DFT results

Task: estimate the r2SCAN+rVV10 result for the reaction MoO2Br2 → MoO2Br* + Br* on disordered RuO2/Ru(0001) with 3.8 OH nm⁻², a stand-in for ruthenium's native oxide (supercell area of 1.57 nm²) (remark: one patch of a glass that a learned potential made; the saddle may be that of another motion).
Answer: Mo–Br separation at the saddle point for the bond that breaks 3.68 Å and lower bound on ν_imag of the transition state 32 cm^-1